Crystal, Symmetry, Method, Mean atomic volume [Å³ per atom]
rhombohedral Bi2PbSe4, "R-3m, #166", HSE06+D3, 27.5
Os2HfSi, Fm-3m, r2SCAN, 14.8